Computed values

formula; case; functional; remark; E_seg relative to the same defect in bulk CoSi (negative = bound) [eV]
diffusion of the interstitial O along the coincidence interface of B20 CoSi(001) with Ti-terminated TiN(111); 6:15 supercell match, relative rotation 0°, with the strain (1.5% and -2.4%) applied to TiN; r2SCAN; "this method missed its lab check; an idealized interface; the host has moments that may be an artifact; not relaxed in its magnetic state; r2SCAN probably overstates its magnetism; the interface was relaxed in a higher electronic state"; -4.01